Computed values

ScTaFeCo [P4mm], (110) surface, 4.3 Å film
functional: r2SCAN meta-GGA
remark: doubtful
spin polarisation near the Fermi level: -11.52 %